At the r2SCAN+rVV10 level, melt-quenched amorphous Si–N–H (69 at.% Si, 11 at.% N and 20 at.% H, density 2.355 g/cm³) (remark: a learned potential made the glass) shows a harmonic heat capacity (500 K) of 0.959 J/(g K) and a harmonic heat capacity (600 K) of 1.00 J/(g K). At the r2SCAN+rVV10 level, melt-quenched amorphous Zr0.51La0.26Ti0.12Si0.11O1.87 (remark: a learned potential made the glass) shows a harmonic heat capacity (100 K) of 0.184 J/(g K), a harmonic heat capacity (150 K) of 0.279 J/(g K), a harmonic heat capacity (200 K) of 0.351 J/(g K), a harmonic heat capacity (250 K) of 0.405 J/(g K), a harmonic heat capacity (300 K) of 0.444 J/(g K) and a harmonic heat capacity (400 K) of 0.494 J/(g K).